Simulation summary

Q: What does DFT-r2SCAN give for Zr3O4 (Pmm2)?
A: The calculated electronic band gap is 0.00 eV.

Task: estimate the DFT-HSE06 result for ZnBe2O3 (Imm2).
Answer: calculated electronic band gap 5.18 eV

Task: estimate the DFT-r2SCAN result for half-Heusler TiPtSn.
Answer: formation energy -0.94 eV per atom

Task: estimate the DFT-r2SCAN result for NaNi4O5 (C2/m).
Answer: formation energy -1.23 eV per atom

Q: What does DFT-HSE06 give for Be2Nb2O7 (P-1)?
A: The calculated electronic band gap is 4.15 eV.

Q: What does DFT-HSE06 give for Cs2Te3 (Cmc2_1)?
A: The formation energy is -0.86 eV per atom.

Task: estimate the DFT-PBEsol result for CaGa2O4 (P2_12_12_1).
Answer: modulus of rigidity (G) 57 GPa and E 146 GPa

Q: What does DFT-r2SCAN give for a (201)-oriented surface of Mg10N (C2/m)?
A: The surface formation energy is 0.70 J m-2.

Q: What does DFT-HSE06 give for GaSbO4 (I41md) (temperature: 300)?
A: The lattice thermal conductivity (LTC) along the highest-LTC direction, HSE06-BTE, 300 K is 28.37 W/mK, the Tr(κ_L)/3 of the isotope-pure crystal at room temperature from the phonon Boltzmann equation with HSE06 is 25.43 W/mK, the fractional four-phonon scattering rate Γ_4/Γ_tot of heat-carrying phonons at room temperature from the HSE06 Boltzmann transport equation (BTE) is 3.0 %, the thermal-conductivity-weighted median phonon mean free path at room temperature from HSE06 BTE calculations is 66.7 nm, the lattice contribution to the a-axis thermal conductivity at room temperature (HSE06 + BTE) is 23.58 W/mK and the b-axis lattice thermal conductivity at room temperature (HSE06, phonon BTE) is 23.58 W/mK.

Task: estimate the DFT-r2SCAN result for Zr2BeBN (R3m).
Answer: cell volume per atom 11.7 A^3/atom

Task: estimate the PBEsol, harmonic result for RbLiSi2Te3 (R3c).
Answer: lowest Γ-point optical phonon frequency (PBEsol, negative if imaginary) -11 1/cm, GGA-PBEsol frequency of the top Gamma-point phonon excluding the LO shift 342 1/cm, lowest phonon frequency at cell-doubling q-points (PBEsol, negative if imaginary) -20 1/cm, PBEsol minimum phonon frequency ω_min (negative if imaginary, otherwise set to 0) -20 1/cm and maximum phonon frequency (PBEsol) 343 1/cm

Task: estimate the DFT-r2SCAN result for SrCrRhO4 (Pnma).
Answer: modulus of rigidity (G) 98 GPa and E 251 GPa

Task: estimate the r²SCAN+rVV10 result for a (111)-oriented surface of Cs2Ge2Te5 (P2_13) (remark: may be polar).
Answer: surface formation energy 0.23 J m-2

Task: estimate the r²SCAN+U result for FeSbO4 (I4_1md).
Answer: theoretical density 6.03 g/cm3 and decomposition energy ΔE_d (compound minus competing phases) -80 meV/atom
Experiment gives FeSbO4 (rutile, P42/mnm) a density of 6 g/cm³ (powder).

Task: estimate the G0W0 from HSE06, with spin-orbit coupling where it matters, averaged at 300 K, over all directions result for orthorhombic PdSe2 (Pbca) (start: HSE06, carriers: electrons).
Answer: G0W0 avg. electron mass m* 0.40 m0

Task: estimate the DFT-r2SCAN result for CuGa6AsS5 (P31m).
Answer: cell volume per atom 22.3 A^3/atom

Q: What does DFT-r2SCAN give for NbVB2 (Amm2)?
A: The electrical resistivity at 300 K is 12.2 μΩ cm.

Q: What does the Boltzmann equation for a metal (r²SCAN, scaled by Ziman's formula, with PBEsol's spin-orbit correction) give for Sc3SnN (Pm-3m) (spin-orbit: if heavy)?
A: The r2SCAN Ziman electron-phonon resistivity at 77 K, SOC-corrected where applicable is 3.55 μΩ cm.

Q: What does r²SCAN+U give for spinel MnCr2O4?
A: The theoretical density is 4.91 g/cm3 and the decomposition energy ΔE_d (compound minus competing phases) is -46 meV/atom.
In the lab, it shows a density of 4.97 g/cm³ (spinel).

Task: estimate the strained cells' levels (r²SCAN, without spin-orbit coupling) result for PdSeS (Pca2_1) (temperature: 900, bands: hse06, carriers: electrons, doping: 19).
Answer: CBM deformation potential E_def 3.0 eV

Q: What does DFT-r2SCAN give for Sc3ZnAl7Ge (I4/mmm)?
A: The theoretical density is 3.74 g/cm3, the decomposition energy ΔE_d (compound minus competing phases) is 41 meV/atom, the E_coh is 3.99 eV per atom and the N(E_F) is 0.29 per eV per atom.

Q: What does r²SCAN+rVV10 give for the (010) surface of Be2ClF7 (Cc)?
A: The surface formation energy is 0.47 J m-2.

Task: estimate the r²SCAN+rVV10 result for ordered Sn0.5Ge0.5Te0.5S0.5 (R3m).
Answer: theoretical density 5.53 g/cm3, decomposition energy ΔE_d (compound minus competing phases) 76 meV/atom and E_coh 3.47 eV per atom

Task: estimate the r²SCAN+rVV10 result for rock-salt LuBi.
Answer: compression modulus 63 GPa

Task: estimate the DFT-r2SCAN result for MgNi3B2 (P6/mmm).
Answer: formation energy -0.31 eV per atom

Task: estimate the DFT-HSE06 result for AlCl3 (R-3c).
Answer: calculated electronic band gap 4.69 eV

Task: estimate the DFT-r2SCAN result for Pt8Zn3Si5 (Pm).
Answer: theoretical density 12.98 g/cm3, E_coh 5.23 eV per atom and N(E_F) 0.297 per eV per atom

Task: estimate the r²SCAN+D4 result for a (001)-oriented surface of (BF3)(SeOF2)(CF4)2 (P1).
Answer: surface formation energy 0.08 J m-2

Task: estimate the DFT-r2SCAN result for orthorhombic ZnGeN2 (Pna2_1) (temperature: 300, grain: 20).
Answer: r2SCAN Boltzmann-transport lattice thermal conductivity κ_l along the best-conducting direction at room temperature 68.84 W/mK, mean κ_lat at room temperature with no phonon–isotope scattering (r2SCAN phonon BTE) 70.21 W/mK, relative weight of four-phonon processes in the scattering of heat-conducting phonons at room temperature (r2SCAN Boltzmann transport) 3.8 %, MFP below which phonons contribute 50% of κ_lat at room temperature (r²SCAN, BTE) 463.4 nm, aa component of the lattice thermal conductivity tensor at room temperature (BTE with r2SCAN force constants) 62.43 W/mK and component of the lattice thermal conductivity tensor along b at room temperature (DFT-r2SCAN, BTE) 64.05 W/mK

Task: estimate the r²SCAN+rVV10 result for (NO)F·4HF (Cc).
Answer: formation energy -1.38 eV per atom

Task: estimate the r²SCAN+D4 result for a (0001)-oriented surface of NbS2 (R-3m).
Answer: work function φ 5.46 eV

Q: What does DFT-HSE06 give for ordoñezite (ZnSb2O6)?
A: The formation energy is -1.45 eV per atom.